Simulation summary

interstitial H near the interface of SiO2 on Si(001) under 1.5% biaxial tension (8.2 Å deep in the Si from interface 1, bonds to 2 Si at charge +1 vs. 1 Si at charge -1) was studied in DFT-HSE06 (remark: one site in one model; this method missed its lab check), where its +1/-1 CTL with respect to the VBM of Si equals 0.69 eV, its E_CBM(Si) − ε(+1/-1) equals 0.19 eV, its +1/-1 CTL referenced to the VBM of amorphous SiO2 equals 4.19 eV and its separation between the amorphous SiO2 conduction-band edge and the +1/-1 trap level, EC − Et equals 3.29 eV.
an O vacancy near the interface of HfO2/SiO2 on the Si(001) substrate (0.5 Å into the amorphous SiO2 from interface 2, the first interface of SiO2 with HfO2, at a site bonded to 2 Hf + 1 Si) was studied in DFT-r2SCAN (remark: one site in one model; a metastable level in HSE06; a nearby site is lower; a lower state of another sort isn't counted; the same calculation in HSE06 missed its lab check), where its +1/0 CTL with respect to the VBM of Si equals 0.03 eV.